Calculated properties

According to ωB97M-V//r²SCAN+rVV10, NH3-adsorbed hydroxylated m-HfO2 (-111) surface, 2.3 bridging and 2.3 terminal OH groups/nm² (coverage 0.76 per nm², intact) (remark: not checked against measurements) has an electronic adsorption energy ΔE_ads, exothermic negative of -1.49 eV.
According to RPBE-D3//r²SCAN+rVV10, hexafluoroacetylacetone (enol) adsorbed on α-cristobalite SiO2(101) with 2.4 OSiMe3 and 2.4 OH per nm² (coverage 0.61 per nm², intact) (remark: not checked against measurements; distant slab atoms move, so it may depend on the cell's size; one of several forms of this termination; at best metastable, as a reacted form is lower in r2SCAN+rVV10) has an electronic adsorption energy ΔE_ads, exothermic negative of -0.46 eV.